* MgO (magnesia), gallium atom occupying a magnesium lattice site paired with a gallium atom occupying a magnesium lattice site, lowest formation energy configuration for each q: r²SCAN (remark: the pair may not be bound; not checked against measurements) ε(2+/0) − Ev 4.49 eV, pressure coefficient of the energy separation from the VBM up to the (+2/0) level 36 meV/GPa, pressure coefficient of EC − ε(+2/0) 25 meV/GPa
* Al7BN8 (Cm), iridium atom occupying an aluminum lattice site, ordered alloy, Wyckoff position 4b, coordinated by 4 N at an average distance of 1.90 Å: r²SCAN dNN(Ir–N) at q = +3 1.83 Å, distance of the Ir atom from the lattice site, charge +3 0.22 Å, dNN(Ir–N) at q = +2 1.86 Å, distance of the Ir atom from the lattice site, charge +2 0.26 Å, dNN(Ir–N) at q = +1 1.98 Å, distance of the Ir atom from the lattice site, charge +1 0.24 Å
* first transition state in the aqueous oxidation of the Si-H bond of Si(GeH3)(SiH3)2-H (a cluster model of SiGe) by H2O2, 3 further explicit waters, etchant at 1 mol/L, multistep oxidation; at this point: Si-O forms and 2 H transfers: ωB97M-V/SMD//B3LYP-D4 Wiberg bond order (WBO) of the silicon–hydrogen bond to the leaving group 0.90, intrinsic atomic orbital partial charge on the central silicon atom 0.33 e, IAO charge on the leaving H -0.14 e, bond order (Wiberg) of the nascent Si–O bond 0.31
* O3 adsorbed on α-quartz SiO2(0001) with 9.7 F per nm², coverage 0.70 per nm², intact: r2SCAN+rVV10 minimum non-bonding separation of adsorbate O from surface Si 3.13 Å, largest change in O-O bond length on adsorption -0.004 Å
* sinoite (disilicon dinitride oxide), manganese atom occupying a silicon lattice site, M_tot = 3 μ_B at q = 0, M_tot = 4 μ_B at q = -1: r²SCAN configuration-coordinate difference ΔQ between the q = 0 and q = -1 equilibrium geometries 1.47 amu^½ Å, largest atomic displacement between the 0 and -1 charge states 0.14 Å
* θ-Al2O3 (C2/m), Hf on Al's site next to a vacancy of Al, charge -1, spin 1/2, on the Al site with 4 O at a mean 1.77 Å and the Al site with 6 O at a mean 1.93 Å, about Cs symmetry, nucleus: Al with 4 O at 1.75 to 1.80 Å, 3.13 Å from the atom with the most spin, mean of 2 alike: HSE (remark: the isotropic part lacks core polarization) isotropic ²⁷Al HFCC -1.15 MHz, axial part b of the aluminum-27 hyperfine interaction (A∥ = A_iso + 2b) 0.58 MHz
* NiSi (Pnma), randomly placed Ru atoms on Ni sites, 6.2 per 100 lattice sites, or 12% of the Ni sites: r2SCAN on PBEsol geometries (remark: a cell changed shape, which a film might not allow) density of states at the Fermi level 0.26 states/(eV atom)
* amorphous ZrSiO4, one Ar atom, at one cell's lowest site, centred 2.8 Å from the nearest atom of the undisturbed glass, closest contact Ar to O 2.91 Å: r2SCAN on r2SCAN+rVV10 geometries (remark: not checked against measurements; a learned potential made the glass) incorporation energy E_inc (free-gas reference, negative means bound) 0.14 eV
* the product complex of the gas-phase reaction Ru(C2H5)Cp(CO)2 + SiH(OSiH3)3 → RuH(C2H5)(CO)2 + Si(OSiH3)3(cyclo[CHCHCHCHCH]), singlet; second reactant: a molecular model of a hydride; surface modeled: silica: PW6B95-D3(BJ)//ωB97X-D3(BJ) (remark: not checked against measurements) H_rel (298 K, separated reactants as zero) 80.6 kJ mol⁻¹
* Ru growth on Ru(10-15) by thermal ALD with alternating pulses of Ru(acac)2(CO)2 and NH3, doses: 10 Pa for 2 s then 100 Pa for 10 s, with 5 s purges, acac: acetylacetonate: a mean-field microkinetic model on optB88-vdW//rev-vdW-DF2 (worse than guessing on published processes) (remark: this model missed its lab check; every site acts as a step edge in the model; the model has no sink for the precursor's carbon, so any that stays limits growth; no growth of Ru, with solid C favoured; that may be false, as this functional puts deposition too far uphill) net Ru GPC at 400 °C 0.066 atoms/nm²
* InP (indium(III) phosphide), hafnium atom occupying an indium lattice site, lowest formation energy configuration for each q: r²SCAN one third of the trace of the isotropic elastic dipole tensor, Tr(P)/3, in the +1 charge state with the Fermi energy at the valence-band edge (positive if the defect expands the lattice) 0.9 eV
* beta-Si3N4 (P63/m), interstitial Ir, charge +2, spin 1/2, about Ci symmetry, nucleus: Ir with 6 N at 2.26 to 2.54 Å, part of the defect and with the most spin: r2SCAN on HSE06 geometries site spin magnetisation (Voronoi-cell integration) 0.722 electrons
* anatase TiO2 with 2 Er for Ti and 1 O vacancy in 8 formula units, lowest arrangement found, stress-free, space group P1, the ideal anatase cell's axes a ≤ b: GGA-PBEsol (remark: not checked against measurements; the anatase cell is probably only metastable) average BEC of O along a -2.60 e, mean Born charge of oxygen in the b direction -2.51 e, average Born effective charge of O along the c axis -2.60 e
* lone indium adatom on bare cubic-phase TaN(100) with a distorted structure: transition-state theory on r2SCAN+rVV10 with rev-vdW-DF2's prefactor (remark: this method missed its lab check on barriers; the slab's magnetism may be an artefact; a soft, vacancy-free slab, unlike the real crystal) single-path hopping rate in the most favorable direction at 25 °C 1.8e+06 s⁻¹, single-path hopping rate in the most favorable direction at 100 °C 2.6e+07 s⁻¹, single-path hopping rate in the most favorable direction at 250 °C 5.7e+08 s⁻¹, single-path hopping rate in the most favorable direction at 400 °C 3.1e+09 s⁻¹
* NbAl3 (niobium trialuminide) (I4/mmm), lanthanum atom occupying a niobium lattice site, Δμi ≤ 0 and vacancy E_f ≥ 0 as the only bounds on the rich limits, no limits from other compounds: optB86b-vdW on r2SCAN geometries (remark: not checked against measurements) dissolution energy of La from bulk La (Nb-rich) 2.68 eV, dissolution energy of La from bulk La (Al-rich) 1.00 eV
* baddeleyite (zirconium dioxide), hydrogen at an interstitial site paired with a scandium atom occupying a zirconium lattice site, charge +1, spin 1/2, about C1 symmetry, nucleus: Zr with 7 O at 2.02 to 2.29 Å, 2.18 Å from the atom with the most spin: DD-PBE0 on HSE06 geometries (remark: a lower, rearranged state exists; the isotropic part lacks core polarization) b(⁹¹Zr) (axial hf coupling, A∥ = a + 2b) 0.48 MHz